Task: estimate the r2SCAN result for an In atom (bonded to 5 O; 3.30 Å from the defect) at an O vacancy holding two H (charge 0; as two H on metals; the missing O was bonded to 2 In, 1 Ga and 1 Zn; nearest metals Zn at 2.0 Å, Ga at 2.4 Å, In at 2.5 Å, In at 2.5 Å and Ga at 3.3 Å) in amorphous InGaZnO4 of low density (4.75 g/cm³) (remark: not checked against measurements; a learned potential made the glass; with the core hole its sign may differ).
Answer: initial-state In 1s core-level shift (CLS) from the mean In binding energy in the defect-free film -0.25 eV and initial-state contribution to the In 1s binding energy shift, referenced to the same atom with no defect present 0.01 eV